mBEEF predicts that the (110) BaSr2Pd2 surface [Cmc2_1] (film thickness 13.2 Å) has a work function Φ of 2.6 eV.
HSEsol predicts that the (11-20) PdNiCu2 surface [R-3m] (film thickness 5.2 Å) (remark: doubtful) has a work function Φ of 4.3 eV.
LDA gives the (110) Y5Au4Al surface [P4/mmm] (film thickness 10.1 Å) a work function Φ of 3.0 eV.
r2SCAN predicts that the (001) Sr2Au surface [Pnnm] (film thickness 4.5 Å) has a work function Φ of 2.8 eV.
PBEsol predicts that the (010) MgNi2As surface [Cmcm] (film thickness 4.8 Å) has a work function Φ of 4.0 eV.
HSE06 gives the (100) Zr2NbSi2 surface [P4/mbm] (film thickness 10.3 Å) a work function Φ of 3.6 eV.
HSE06 predicts that a (100)-oriented slab of MgY2S3 (film thickness ~8 Å, {110}-oriented with respect to the parent cubic axes) has a work function Φ of 2.9 eV.
r2SCAN gives the (11-20) surface of CoPdGe2Si2 [R3m] (7.9 Å film) a work function Φ of 4.9 eV.
HSE12s predicts that the (11-20) surface of TiAgIn [P63/mmc] (9.3 Å film) has a work function Φ of 4.5 eV.
PBEsol predicts that a (110) film of Co4Cu (about 12 Å thick ({210} on the underlying cubic axes), with Pt for the outermost Co) has a work function Φ of 5.0 eV.
PBEsol predicts that the (10-10) TiNi2Si6 surface [P-3m1] (film thickness 12.8 Å) has a work function Φ of 4.8 eV.
r2SCAN gives the (11-20) Zr4CN3 surface [P-3m1] (film thickness 8.0 Å) a work function Φ of 3.6 eV.